* Zr₃Fe₂Rh in P4/mmm: r²SCAN average volume per atom 16.8 A^3/atom
* TaS3 in P21/m: r²SCAN+rVV10 bulk resistivity times mean free path along the axis where the product is largest 129 ×10⁻¹⁶ Ω m²
* WMo₂Te₄Se₂ in P3m1: r²SCAN+rVV10 D(E_F) with spin-orbit interaction 0.015 per eV per atom
* RbKAuP in P2₁/m: r²SCAN+rVV10 average volume per atom 28.8 A^3/atom
* GaSe₂ in P1̄: r²SCAN+rVV10 elastic stiffness constant C24 -3.5 GPa, elastic stiffness constant C25 -4.9 GPa, elastic stiffness constant C26 0.2 GPa, elastic stiffness constant C34 11.0 GPa, elastic stiffness constant C35 -19.9 GPa, elastic stiffness constant C36 -1.7 GPa
* B19 WIr: r²SCAN bare conduction-electron plasma energy E_p 6.69 eV, smallest principal Drude plasma energy ħω_p 6.26 eV, solar absorptance α_s (opaque) 42 %, visible transmittance T_vis at a film thickness of 10 nm 19 %, width of the energy range where the principal components of Re ε differ in sign 0.00 eV, absorptive part ε_2 of the interband dielectric function averaged from 800 to 2500 nm 19
* SrCoO₃ in C222₁: r²SCAN+U shifted to the HSE06 gap long-wavelength index of refraction 2.67, optical dielectric constant 7.13, real part of the complex refractive index at 589 nm 3.19, Δn(λ → ∞) 0.256, refractive-index anisotropy at 589 nm 0.387, direct optical absorption onset E_onset at 1 μm⁻¹ 2.32 eV
* Sr2Cu3AuGa4 in P-4m2: r²SCAN volume-normalized absorption cross section of a small nanosphere in water (400–700 nm) 30 μm²/μm³, volume-normalized absorption cross section of a small nanosphere in water (700–1350 nm) 3.9 μm²/μm³
* LaAgAu₂ in Pmmn: r²SCAN occupation n_5d per Au atom 9.6, centroid of the occupied Au 5d PDOS (E_F = 0) -4.66 eV
* La₂AgZn₃In₄ in P4̄m2: r²SCAN formation energy from the elements -0.46 eV per atom
* LaCu₂In in Pmma: r²SCAN In quadrupolar coupling constant C_Q (absolute value) 93.5 MHz, In NQR frequency ν_NQR (highest line) 15.5 MHz
* Y₂NiCoO₆ in R3̄: r²SCAN+U elastic stiffness constant C15 -30.5 GPa